Simulation summary

[PBEsol] C4 Mo1 Si2 Ta1 (space group No. 156): average volume per atom = 11.7 A^3/atom
[rev-vdW-DF2] Pd2GeSe6 (space group C2/m): average volume per atom = 20.5 A^3/atom